1. BiTaO4 [P-1], Zr substituting for Bi (site 2 of 2), 1 in 4: DFT (PBEsol) substitution energy -3.9 eV
2. SnGe11 [C222, #21], neutral Ge monovacancy (site 4 of 5), supercell of 24 atoms, under tin-rich conditions: revTPSS (remark: doubtful: it includes the strain energy of another functional's geometry) formation energy 2.0 eV
3. Ti3Mo3Ge2Si [P-62m, #189]: SevenNet-l3i5 (machine-learned potential) volume 16 Å³/atom
4. BaRuO3 [P63mc, #186], Fe on the Ru site, 16.7% Fe substitution: HSE06 hybrid DFT (remark: doubtful: the run may have ended in a false, metastable or unconverged electronic or spin state) largest spin moment on one atom 1.887 μB
5. MgZrSb [I4/mmm, #139], (0 0 1) slab, t_film = 7.4 Å: r2SCAN+SOC (remark: doubtful: it includes the strain energy of another functional's geometry) surface energy 0.6 J/m2
6. HfPt5Pb2 [I4/mmm]: DFT (PBEsol) transverse speed of sound in a polycrystal 1.427 km/s, elastic Debye temperature 183.7 K
7. La2AuCu4Sn3 [C222]: r2SCAN meta-GGA density of states within about 0.4 eV of the Fermi level 0.418 states/eV per atom
8. Au4LiPd2 [Immm, #71]: HSE06 hybrid DFT formation energy -0.3 eV/atom
9. ordered Mg0.75Hg0.25S [Pmn21, #31], Ag on the Mg site (site 2 of 2), 1 out of 12: r2SCAN meta-GGA substitution energy 4.2 eV
10. Ba2CuZnO4 [P4/mmm, #123], Li on the Cu site, 1 out of 4: HSE06 hybrid DFT density of states within about 0.4 eV of the Fermi level 0.039 states/eV per atom
11. YScCSe [P63mc], neutral Y interstitial, 32-atom cell: HSE12 density of states within about 0.4 eV of the Fermi level 0.212 states/eV per atom
12. TaMnPt2 [P4/mmm, #123], Hf on the Ta site, 1 out of 8: TM (remark: doubtful: it includes the strain energy of another functional's geometry) substitution energy -1.0 eV